DFT results

## Fe5Sb4 (space group I4/m)
PET-OMat-S (machine-learned potential) results
atomic volume: 18.1 A^3/atom

## ScNi4Cu (space group F-43m), neutral Cu vacancy, 24-atom cell, from the pure elements
HSE results
remark: doubtful: it includes the strain energy of another functional's geometry
ΔE<sub>f</sub>: 1.56 eV